Simulation summary

In2BAs3 (1 0 0) surface (space group Imm2), 7.8 Å slab | r²SCAN | ionization energy 5.01 eV
MgGeO2 (0 0 1) surface (space group Pnma), 5.0 Å slab | SCAN | ionization energy 6.23 eV
GeSi2C2Sn (1 0 0) surface (space group I-4m2), 3.5 Å slab | r²SCAN | ionization energy 4.08 eV
ordered Ga0.8Al0.2P (11-20) surface (space group R3m), 5.8 Å slab | LDA | ionization energy 5.49 eV